First-principles data

Cu2MnZrS4 in Fmm2 / DFT (r2SCAN) / highest spin magnetic moment among all atomic sites: 4.185 μ_B